[r2SCAN+rVV10] Li2PbCeBr8 (lithium lead cerium bromide) [P-1]: energy separation ΔE to the next valence band = 0.27 eV
[r2SCAN] ZrCu2Al5 [I4/mmm]: shortest Cu–Al bond length = 2.49 Å, shortest Zr–Al bond length = 2.88 Å
[r2SCAN+U] SrCu3Zr4O12 (strontium copper zirconium oxide) [Im-3]: energy above the convex hull = 58 meV atom⁻¹, crystallographic density D_x = 5.83 g/cm3
[r2SCAN+rVV10] Nb2TlPS10 [Pc]: mean Bader charge on thallium atoms = 0.69 e, mean Bader charge on niobium atoms = 1.72 e, mean Bader charge on phosphorus atoms = 1.69 e, mean Bader charge on sulfur atoms = -0.58 e
[r2SCAN+rVV10] Rb6OCl4 [R-3c]: Rb 4p electron count per atom (filled states) = 6.0, normalized first moment of the occupied Rb 4p projected density of states about the VBM = -11.24 eV, O 2p electron count per atom (filled states) = 5.5, normalized first moment of the occupied O 2p projected density of states about the VBM = -0.06 eV, Cl 3p electron count per atom (filled states) = 5.8, normalized first moment of the occupied Cl 3p projected density of states about the VBM = -3.70 eV
[r2SCAN] Zr3Ni4Bi2Sb2 (zirconium nickel bismuth antimonide) [I-42m]: first-order pressure coefficient of the electronic gap = -1.5 meV/GPa, theoretical derivative of the band gap with respect to ln V = 0.17 eV, theoretical volume deformation potential of the minimum direct band gap = -0.13 eV, inverse volume compressibility = 111 GPa
[r2SCAN+rVV10] Te2Br [Cm]: effective mass of holes in the [10−1] direction = 1.2 m_0, m_h* perpendicular to that direction = 0.46 m_0
[r2SCAN] Y-Sc-In compound Y12ScIn3 [P4/mmm]: μ_0M_s = 0.15 T, spin polarisation P(E_F) = 29 %
[r2SCAN+U] Mg2CoWO6 (magnesium cobalt tungsten oxide) [R3]: energy above the convex hull = 30 meV atom⁻¹, crystallographic density D_x = 6.07 g/cm3
[r2SCAN] Zr6PtSe2 (zirconium platinum selenide) [P-62m]: C11 = 212 GPa, C12 = 89.1 GPa, C13 = 92.5 GPa, C33 = 203 GPa, C44 = 68.7 GPa
[r2SCAN shifted to the HSE06 gap] LiYbW2O8 (lithium ytterbium tungsten oxide) [P2/c]: energy at which direct absorption first reaches 1 per micrometre = 4.68 eV, theoretical onset–gap separation (E_onset − E_gap) = 0.04 eV, energy at which direct absorption first reaches 10 per micrometre = 7.70 eV, direct absorption coefficient at 589 nm = 0.00 per μm, ideal solar cell efficiency for a 0.5 μm thick absorber with direct absorption only = 0.0 %
[r2SCAN] CaRuSi (calcium ruthenium silicide) [P4/nmm]: shortest Ru–Si bond length = 2.40 Å, shortest Ca–Ru bond length = 3.00 Å
[r2SCAN+rVV10] K3LaCe2S6 (potassium lanthanum cerium sulfide) [C2/m]: energy above the convex hull = 0.0 meV atom⁻¹, crystal binding energy relative to isolated atoms = 5.01 eV/atom, crystallographic density D_x = 3.58 g/cm3
[HSE06] Rb2Th2S5 [Cmce]: theoretical E_g = 1.99 eV
[r2SCAN] Ca2IrAgC [P4/mmm]: Ir 5d electron count per atom (filled states) = 7.9, occupied Ir 5d band centre relative to E_F = -2.68 eV, Ag 4d electron count per atom (filled states) = 9.9, occupied Ag 4d band centre relative to E_F = -4.73 eV, C 2p electron count per atom (filled states) = 3.6, occupied C 2p band centre relative to E_F = -3.46 eV
[HSE06] K2TcF6 (potassium technetium fluoride) [P-3m1]: theoretical E_g = 4.42 eV